Calculations on ordered PbSnTeS0.5Se0.5 (Cm, No. 8) with WC (remark: doubtful: it includes the strain energy of another functional's geometry) yield an energy of mixing from Pb2Sn2S3Se and Pb2Sn2Te3Se in the Cm structure of 23.72 meV/atom. With DFT (LDA), we obtain for ordered PbSnTe0.5SSe0.5 (Cm, No. 8) (remark: doubtful: it includes the strain energy of another functional's geometry) an energy of mixing from Pb2Sn2S3Se and Pb2Sn2Te3Se in the Cm structure of 12.90 meV/atom.